DFT results

Formula & Symmetry & System & Method & Remark & Result & observed \\
\hline
BiAlTe & R$\bar{3}$m, No. 166 & start: r²SCAN & G₀W₀@r²SCAN & - & lowest direct E$_g$^QP (G0W0 from r2SCAN) 0.93 eV; smallest vertical gap minus band gap by single-shot GW on r2SCAN orbitals 0.17 eV & - \\
Th$_3$Ru & Pnma, No. 62 & - & r2SCAN meta-GGA & - & E$_{form}$ -0.3 eV atom⁻¹ & - \\
tetragonal bismuthyl bromide & P4/nmm, No. 129 & - & r²SCAN+rVV10 & - & crystal density 8.08 g/cc; E$_{hull}$ (compound itself excluded from the hull) -90 meV atom⁻¹; cohesive energy 3.59 eV atom⁻¹ & density = 8.082 g/cm³ (tetragonal, 288 K) \\
CaSc$_2$GaC & P4/mmm, No. 123 & - & r2SCAN meta-GGA & - & E$_{form}$ -0.4 eV atom⁻¹ & - \\
Pt$_3$Ga$_4$Ge$_2$ & I4/mmm, No. 139 & - & r2SCAN meta-GGA & - & crystal density 10.52 g/cc; E$_{hull}$ (compound itself excluded from the hull) 12 meV atom⁻¹; cohesive energy 4.54 eV atom⁻¹; Fermi-level density of states 0.35 per eV per atom & - \\
Si2B3P3 & R3m & - & r2SCAN meta-GGA & - & E$_{form}$ -0.2 eV atom⁻¹ & - \\
YRu$_3$B$_2$ & P6/mmm, No. 191 & - & r2SCAN meta-GGA & - & crystal density 8.76 g/cc; E$_{hull}$ (compound itself excluded from the hull) 9 meV atom⁻¹; cohesive energy 6.40 eV atom⁻¹; Fermi-level density of states 0.60 per eV per atom & - \\
vanadium dioxyfluoride & Cc, No. 9 & - & r²SCAN+rVV10 & - & E$_{form}$ -2.7 eV atom⁻¹ & - \\
silver monofluoride & Pm$\bar{3}$m, No. 221 & - & r2SCAN meta-GGA & - & net magnetic moment μ 0.0 Bohr magnetons per atom & - \\
beryllium metaphosphate & C222$_1$, No. 20 & - & r2SCAN meta-GGA & - & high-frequency relative permittivity 2.20 & - \\
CsAl$_2$OF$_5$ & Imma, No. 74 & - & HSE06 hybrid DFT & - & net magnetic moment μ 0.0 Bohr magnetons per atom & - \\
Y2HS2 & P63/mmc & - & r²SCAN+rVV10, from the optical spectrum & - & Drude plasma frequency 3.43 eV & - \\
LiMg$_4$Sb$_3$ & R$\bar{3}$m, No. 166 & - & r2SCAN meta-GGA & - & m$_h$* along the heaviest direction 1.38 m_e; hole density-of-states effective mass 0.66 m_e; vertical energy spacing from the valence band edge to the next band below 0.17 eV; smallest energy separation to the next band among states near the valence band maximum 0.09 eV; n-type Fermi surface complexity factor N$_v$*K* 6.3 & - \\
LaRuH$_4$ & Ama2, No. 40 & - & r²SCAN+rVV10 & - & E$_{form}$ -0.6 eV atom⁻¹ & - \\
Ti$_2$Nb$_{12}$Cu & I4/mmm, No. 139 & - & r2SCAN meta-GGA & - & E$_{form}$ 0.0 eV atom⁻¹ & - \\
Zn$_2$InGe$_2$As$_5$ & C222$_1$, No. 20 & - & HSE06 hybrid DFT & - & theoretical energy band gap 0.9 eV & - \\
SrOsO$_3$ & Pm$\bar{3}$m, No. 221 & - & r²SCAN, for the best-conducting or the mean polarisation & - & lowest plasmon energy ħω_p (highest-conductivity or averaged polarization) 1.71 eV & - \\
Bi$_3$O$_4$Cl & P4/mmm, No. 123 & - & the Wannier-Mott model (on r²SCAN's masses and permittivity) & - & exciton radius in the hydrogenic Wannier-Mott model 5.7 Å; Wannier–Mott exciton Rydberg energy Ry* 0.221 eV & - \\
CaHgSn$_2$O$_6$ & Pmn2$_1$, No. 31 & - & r2SCAN meta-GGA & - & E$_{form}$ -1.9 eV atom⁻¹ & - \\
BaCaNCl & R3m, No. 160 & - & r²SCAN+rVV10 & - & V/N 23 Å³ per atom & - \\
HfTiTc & I4mm, No. 107 & - & r2SCAN meta-GGA & - & E$_{form}$ -0.4 eV atom⁻¹ & - \\
Sr$_2$CaF$_6$ & Immm, No. 71 & - & r2SCAN meta-GGA & without LO-TO splitting & highest optical phonon frequency at Γ 352 cm^-1 & - \\
ordered Hf$_{0.5}$Ti$_{0.5}$Cl$_2$ & Pmn2$_1$, No. 31 & - & r²SCAN+D4 & - & net magnetic moment μ 0.0 Bohr magnetons per atom & - \\
PtBe & Pm$\bar{3}$m, No. 221 & - & r²SCAN+rVV10 & - & V/N 11 Å³ per atom & - \\
monoclinic KBiP2Se6 & Pc, monoclinic & - & r²SCAN+rVV10 & - & E$_{form}$ -0.5 eV atom⁻¹ & - \\
CuGe2P2 & I41/amd & - & PBEsol, at 300 K with vibrations & - & finite-temperature volume V at 300 K (DFT-PBEsol, vibrations included) 19.31 Å³ per atom & - \\
RbTlSb$_2$Te$_4$ & P2/m, No. 10 & - & r²SCAN, of the electrons alone & - & birefringence 0.754; refractive index (RI) 4.131 & - \\
Li2HgSeI2 & Cmc21 & - & r²SCAN+rVV10 & - & theoretical minimum direct energy gap 3.23 eV & - \\
GaThN & P4/nmm, No. 129 & - & r²SCAN+rVV10, for the best-conducting or the mean polarisation & - & lowest plasmon energy ħω_p (highest-conductivity or averaged polarization) 3.08 eV & - \\
LiInGe$_2$Se$_4$ & C2/m, No. 12 & - & r²SCAN+rVV10 & - & static dielectric constant κ 135 & - \\
Th$_3$C$_2$As & P$\bar{3}$m1, No. 164 & wavelength: 633, thickness: 10 & PBEsol, from the optical spectrum & - & Drude plasma frequency 3.00 eV & - \\
Ni3GaAl3Si2 & I-4m2 & - & GGA-PBE & - & net magnetic moment μ 0.0 Bohr magnetons per atom & - \\